Calculated properties

Formula	System	Method	Remark	Arrhenius activation energy of molecular desorption (250 °C) [eV]	Log10 of the rate constant of molecular desorption in s⁻¹ (150 °C)	Log10 of the rate constant of molecular desorption in s⁻¹ (250 °C)	Log10 of the rate constant of molecular desorption in s⁻¹ (350 °C)
clean (111) facet of Cu	HfCl4 adsorbed on a full inhibitor layer of phenol (bound by phenol → C6H5O* + ½ H2; 4.7 per nm²), less one molecule per cell,, cell footprint 1.48 nm²	transition-state theory on optB88-vdW//r2SCAN+rVV10	not checked against measurements; the inhibitors move aside, over an unknown barrier; with estimated vibrations	0.59	9.8	11.1	12.0